Crystal & System & Method & Remark & EB(Cl 2p3/2) (EF = 0, calibrated to one experimental line) [eV] \\
\hline
(2×2)-O_fcc/Ir(111) at θ_O = 0.25 & Cl atom (bonded to Mo, and to Ir of the surface; Cl-Mo 2.64 Å, Cl-surface Ir 2.43 Å) of intact adsorbed MoOCl4, coverage 0.98 per nm² & r2SCAN ΔSCF on r2SCAN+rVV10 geometries & its lab check passed, but had no case like this; at best metastable, as a reacted form is lower & 197.81 \\